Simulation summary

Within r²SCAN, GaSb (F-43m) with Te replacing 1.56% of the Sb atoms (2.7×10²⁰ cm⁻³) (periodic dopant array, charge state q = 0, cell fixed to the undoped r2SCAN+rVV10 lattice, no SOC) (remark: not checked against measurements) is found to have a band velocity relative to the undoped band's (corrected for the array's band folding, at the Fermi surface) of 0.97, a spectral weight kept by the unfolded band (at the Fermi surface) of 98 %, a share of the band on Te (at the Fermi surface) of 2.7 % and a share of the band on the replaced atom before doping (at the Fermi surface) of 0.8 %.
Nb on Hf's site next to Sn on Hf's site in monoclinic HfO2 [P21/c] (charge -2, spin 1/2, about C1 symmetry, nucleus: O with 3 Hf at 2.07 to 2.32 Å and 1 Nb at 2.27 Å, 2.27 Å from the atom with the most spin) was studied in r2SCAN on HSE06 geometries, where its net spin on the atom (in its Voronoi cell) equals 0.032 electrons.